## amorphous In-Ga oxide (In:Ga = 1:1), O atom (bonded to 1 In and 2 Ga; 3.56 Å from the defect) at interstitial H (charge +1; as a hydroxyl; nearest metals Ga at 2.4 Å, Ga at 2.4 Å, In at 2.8 Å, In at 2.9 Å and Ga at 3.0 Å)
HSE06 on r2SCAN geometries results
remark: such values missed their lab check; a learned potential made the glass; includes a lasting rearrangement of the glass
C_Q(¹⁷O): 5.84 MHz

## amorphous InGaZnO_x (In/Ga/Zn molar ratio 5/1/3), O atom (bonded to 1 In, 1 Ga and 2 Zn at 1.90 to 2.22 Å), defect-free, quenched sample 6
r2SCAN with semicore states results
remark: such values missed their lab check; a learned potential made the glass
C_Q(¹⁷O): 2.29 MHz

## methanol vapor adsorbed on unpassivated Re(0001), coverage 0.95 per nm², intact
r2SCAN+rVV10 results
closest bonding distance of adsorbate O to surface Re: 2.29 angstrom
maximum change in C–O bond length upon adsorption: 0.022 angstrom
maximum change in O–H bond length upon adsorption: 0.007 angstrom
maximum change in C–H bond length upon adsorption: -0.006 angstrom

## bare Si0.5Ge0.5(100), with buckled dimers (p(2×2)), surface Ge atom (bonded to 2 Si and Ge, and to F of the adsorbate; 0.5 Å below the adsorbate-free surface's top heavy atom) beside reacted SF6 (split into F3S (on Ge), F (on Ge) and 2 × F (on Si)), coverage 0.82 per nm²
PBEsol ΔSCF on r2SCAN+rVV10 geometries results
remark: its lab check passed, but had no case like this; one random arrangement of the alloy; a 3p hole stands in for the 3d one; other products may be lower
BE(Ge 3d5/2) relative to E$_{vac}$ of the surface prior to adsorption (single-line experimental calibration): 34.57 eV
Ge 3d5/2 binding energy shift relative to the substrate peak: 0.64 eV